DFT results

When NaCuO2 (sodium cuprate(III)) [C2/m] is calculated with HSE06 hybrid DFT, the calculated energy gap is 2.51 eV. We ran r2SCAN meta-GGA on EuBeSi2N4 [P-62c] (remark: the magnetic order is undecided) and found that its largest local moment is 6.82 μ_B, its saturation magnetization is 0.85 T and its E(lowest non-FM order) − E(FM) is 0.0 meV per magnetic atom. We ran r2SCAN meta-GGA on Cr(OH)2 [I4_122] and found that its largest local moment is 2.95 μ_B, its saturation magnetization is 0.00 T and its E(lowest non-FM order) − E(FM) is -31 meV per magnetic atom. When Rb2NiPdF6 [P4/mmm] (element: Pd) is calculated with r2SCAN+U+V, the mean r2SCAN linear-response U is 5.20 eV and the average metal–ligand intersite Hubbard V from linear response (r2SCAN) is 1.57 eV. We ran r2SCAN meta-GGA on Y2RhIr4AlB2 [P4/mbm] and found that its E_f is -0.89 eV atom⁻¹. When RhPtAg2Cd4 [P4/mmm] is calculated with r2SCAN, from the elastic constants, the compressional wave speed in the polycrystal is 3.76 km/s, the S-wave velocity V_S of the polycrystalline aggregate is 1.65 km/s and the elastic Debye temperature is 211 K. When Er2Rh3Si [R-3m] is calculated with r2SCAN meta-GGA, the V/N is 16.8 Å³/atom. We ran r2SCAN+U on Cs2ZnNiO4 [I-4] (remark: the magnetic order is undecided) and found that its net magnetization is 0.00 μB/atom. We ran r2SCAN meta-GGA on Li3Al3Te2O12 [R3] and found that its net magnetization is 0.00 μB/atom. We ran r2SCAN meta-GGA on EuPd2AuSb [P4/nmm] and found that its largest local moment is 6.82 μ_B, its saturation magnetization is 0.75 T, its modulus of the electron spin polarization P(E_F) is 46 % and its E(lowest non-FM order) − E(FM) is 3 meV per magnetic atom. When V3Os5Si [P-31m] is calculated with r2SCAN meta-GGA, the V/N is 13.4 Å³/atom. When ScCuSn [R3m] is calculated with DFT (PBE), the theoretical density is 6.36 g/cm³, the decomposition energy ΔE_d (compound minus competing phases) is 12 meV atom⁻¹, the cohesive energy E_c is 4.14 eV atom⁻¹ and the density of states at the Fermi energy is 0.18 per eV per atom.